When a (100) film of TaWAu (about 8 Å thick) is calculated with DFT (PBEsol), the lattice constant a is 3.290 Å, the lattice constant b is 9.210 Å, the mean distance to the nearest neighbour is 2.707 Å and the height between the outermost atoms is 6.925 Å.
When a substitutional Rh impurity at the S site (site 1 of 3) in V5S8 (pentavanadium octasulfide) (C2/m, no. 12) (site fraction 1/16) is calculated with DFT (r2SCAN) (remark: doubtful), the lattice constant a is 11.22 Å, the lattice constant b is 6.925 Å, the lattice constant c is 7.976 Å, the mean distance from the doped site to its 4 nearest neighbours is 2.585 Å and the change in volume per atom is 1.756 %.
We ran DFT (r2SCAN) on a substitutional Ge impurity at the Al site (site 1 of 2) in TiNbAl2 (I-4m2, no. 119) (site fraction 1/18) and found that its lattice constant a is 3.867 Å, its lattice constant c is 8.783 Å, its mean distance from the doped site to its 12 nearest neighbours is 2.861 Å and its change in volume per atom is -0.194 %.
When Cd3ZnS4 (Cc) is calculated with DFT (r2SCAN), the lattice constant a is 14.10 Å, the lattice constant b is 8.143 Å and the lattice constant c is 7.026 Å.
We ran DFT (PBEsol) on a substitutional Pb impurity at the Al site in Heusler MnFe2Al (site fraction 1/8) (remark: not the ground state) and found that its lattice constant a is 5.652 Å, its mean distance from the doped site to its 8 nearest neighbours is 2.542 Å and its change in volume per atom is 2.819 %.
We ran DFT (r2SCAN) on SnGeTe2 (Pm) and found that its lattice constant a is 4.551 Å, its lattice constant b is 4.339 Å and its lattice constant c is 12.57 Å.
When a substitutional Cl impurity at the S site (3-fold site) in UMo6S8 (R-3, no. 148) (dopant: Cl, 6.25%) is calculated with DFT (PBEsol), the lattice constant a is 8.877 Å, the lattice constant c is 11.38 Å, the mean distance from the doped site to its 3 nearest neighbours is 2.437 Å and the change in volume per atom is 0.636 %.
When a substitutional Sn impurity at the Nb site in NbOBrI2 (C2, no. 5) (dopant: Sn, 25%) is calculated with r2SCAN+D3(BJ), the lattice constant a is 14.59 Å, the lattice constant b is 3.868 Å, the lattice constant c is 12.33 Å, the mean distance from the doped site to its 2 nearest neighbours is 2.018 Å and the change in volume per atom is 0.862 %.
We ran DFT (r2SCAN) on Mg3MnN3 (Cmcm) and found that its lattice constant a is 7.752 Å, its lattice constant b is 9.627 Å and its lattice constant c is 4.320 Å.
When TaWMo5 (I4mm, no. 107) is calculated with DFT (r2SCAN), the lattice constant a is 3.169 Å and the lattice constant c is 22.26 Å.
We ran DFT (r2SCAN) on a substitutional B impurity at the Sn site in cubic barium metastannate (site fraction 1/8) and found that its lattice constant a is 4.133 Å, its mean distance from the doped site to its 6 nearest neighbours is 2.188 Å and its change in volume per atom is 0.097 %.
We ran hybrid DFT (HSE06) on MnTiF6 (manganese fluorotitanate) (Fm-3m, no. 225) and found that its lattice constant a is 7.953 Å.